compound  space group  theory  energy of mixing from Rb2NaP and Cs2NaP in the P63/mmc structure [meV/atom]
CsRbNaP  P63mc, no. 186  vdW-DF3-opt2  6.910